First-principles data

Pb2MnCa (space group I-4m2, No. 119), +2% biaxial strain in the (001) plane
functional: SevenNet-l3i5 (machine-learned potential)
volume: 27 Å³ per atom

MgSnO2 (space group P4/nmm)
functional: PBE0@PBE
calculated smallest direct gap: 3.539 eV

AlIrRuTi (space group P4mm, No. 99), +3.6% biaxial strain in the (110) plane
functional: MACE-MPA-0 (machine-learned potential)
remark: without LO-TO splitting
highest zone-center phonon: 320 cm⁻¹

TiSSe (space group P-3m1)
functional: PBE+D3(BJ)
density of states within about 0.2 eV of the Fermi level: 0.276 states/eV per atom